Simulation summary

| Compound | System | Method | Remark | Product-complex free energy at 25 °C, referenced to the free reactants [kJ mol⁻¹] |
|---|---|---|---|---|
| aqueous cleavage of the Si-Si bond of Si(SiH3)(PH2)(OH)-SiH3 (a cluster model of silicon with phosphorus) by F⁻ | plus 3 explicit H2O, etchant conc. 1 M, proceeding associatively | DLPNO-CCSD(T)/CBS//B3LYP-D4 plus ωB97M-V/SMD solvation | this method missed its lab check | -59.4 |
| aqueous Si-Si cleavage reaction between HF and the SiH2(OH)-SiF3 cluster model of silicon | plus 3 explicit H2O, etchant conc. 1 M, proceeding associatively | r2SCAN-D4/SMD//B3LYP-D4 | this method missed its lab check | -103.6 |
| aqueous-phase reaction of F⁻ with Si(OH)3-SiH3 (Si cluster model) that breaks the Si-Si bond | plus 4 explicit H2O, etchant conc. 1 M, proceeding associatively | LC-ωPBE-D3(BJ)/SMD//B3LYP-D4 | this method missed its lab check | -78.5 |
| aqueous cleavage of the Si-Si bond of Si(SiH3)(CH3)(OH)-SiH3 (a cluster model of silicon with carbon) by OH⁻ | plus 3 explicit H2O, etchant conc. 1 M, proceeding associatively | ωB97M-V/SMD//B3LYP-D4 | this method missed its lab check | -104.8 |
| aqueous cleavage of the Sn-O bond of Sn(OH)3-OIn(OH)2(H2O) (a cluster model of an oxide of In, Ga, Zn or Sn, such as IGZO or ITO) by H3PO4 | microsolvated by 3 extra waters, 1 mol/L etchant, metal binds the entering ligand first | r2SCAN-D4/SMD//B3LYP-D4 | this method missed its lab check; includes the metal's uptake of water; the metal may hold too few waters; forms with a further bridge, which can be much lower, were left out | -108.2 |
| reaction of the HF2⁻ anion with In(OH)2(H2O)–OIn(OH)2(H2O) (model compound for In2O3) that cleaves the In–O linkage in water | microsolvated by 3 extra waters, 1 mol/L etchant, metal binds the entering ligand first | ωB97M-V/SMD//B3LYP-D4 | this method missed its lab check; includes the metal's uptake of water; the metal may hold too few waters; forms with a further bridge, which can be much lower, were left out | -53.4 |
| Si-Si bond cleavage in SiH(SiH3)(OH)-SiH3 (a cluster model of silicon) by HF2⁻ in aqueous solution | plus 3 explicit H2O, etchant conc. 1 M, proceeding associatively | DLPNO-CCSD(T)/CBS//B3LYP-D4 plus ωB97M-V/SMD solvation | this method missed its lab check | -98.5 |
| the aqueous cleavage of the Si-N bond of Si(NH2)2F-NHSiH3 (a cluster model of silicon nitride) by HF | 1 further explicit water, etchant at 1 mol/L, associative path | DLPNO-CCSD(T)/CBS//B3LYP-D4 plus ωB97M-V/SMD solvation | this method missed its lab check | -80.1 |